Simulation summary

hydroxylated (101) face of α-cristobalite (SiO$_2$) bearing 4.9 Q³ silanols per nm², etch step (*O)3Si(SH) + HCl(g) → (*O)2SiCl(SH) + *OH (HCl breaking the Si-O back bond), supercell cross-section 1.63 nm² by r2SCAN+rVV10 -> ZPE correction to E$_a$ (adsorbed state → TS) 0.07 eV, vibrational zero-point correction to the saddle-point energy relative to the infinitely separated reactants 0.13 eV, vibrational zero-point correction to ΔE$_{ads}$ of the unreacted molecule 0.06 eV, ΔZPE of reaction, from isolated reactants to product 0.12 eV
CH$_3$N adsorbed on the Si-terminated TiSi(210) surface (b < c < a) by RPBE//rev-vdW-DF2 (remark: the same calculation in rev-vdW-DF2 missed its lab check) -> energy of formation from CH$_4$(g), NH$_3$(g) and H$_2$(g) 0.71 eV